DFT results

compound & symmetry & case & theory & remark & result \\
\hline
amorphous indium gallium zinc oxide with an atomic ratio of In:Ga:Zn = 1:1:4 & - & O atom (bonded to 4 Zn; 3.63 Å from the defect) at an O vacancy (charge +2; the missing O was bonded to 1 Ga and 3 Zn; nearest metals Ga at 1.8 Å, Zn at 2.0 Å, Zn at 2.3 Å, Zn at 2.5 Å and Ga at 2.9 Å) & r²SCAN & not checked against measurements; a learned potential made the glass; without the cell's charged background, about 0.2 eV higher per unit of positive charge; with the core hole its sign may differ & initial-state O 1s core-level shift (CLS) from the mean O binding energy in the defect-free film 0.18 eV; defect-induced initial-state shift in the O 1s binding energy of the same atom 0.45 eV \\
4H-silicon carbide & - & Al replacing Si complexed with vanadium replacing Si, 4H polytype, charge -1, spin 1/2, on the hexagonal site of Si and the quasi-cubic site of Si, about Cs symmetry, nucleus: V with 4 C at 1.92 to 1.98 Å, part of the defect and with the most spin & r²SCAN on HSE06 geometries & transition-metal guests' couplings missed their lab check; the orbital term is left out, and may be large & isotropic hyperfine constant a_iso of vanadium-51 -14.6 MHz; vanadium-51 axial hyperfine parameter b (with A∥ = a + 2b) -81.3 MHz \\
Ru-Al compound Ru2Al3 & I4/mmm, No. 139 & Li diffusion via vacancies, substitutional on the Al site, paired with V_Al & RPBE on r²SCAN geometries & the same calculation in r2SCAN missed its lab check; an upper bound & extrinsic diffusion activation energy (fixed vacancy concentration) 0.85 eV \\
m-zirconium dioxide & - & C–Nb defect pair (CO–NbZr), charge 0, spin 1/2, on the O site with 4 Zr at a mean 2.21 Å, about C1 symmetry, nucleus: O with 3 Zr at 2.14 to 2.27 Å and 1 Nb at 2.33 Å, 2.63 Å from the atom with the most spin & HSE06 & this charge is never the stable one & integrated p spin density inside the atomic PAW sphere 0.022 electrons \\